| compound | symmetry | method | Reuss bulk modulus at room temperature from a machine-learning interatomic potential [GPa] |
|---|---|---|---|
| YBe4Al4P8 | P-3m1 | a learned potential, Reuss's bound at 300 K, on a structure that the potential relaxed and DFT didn't | 89.7 |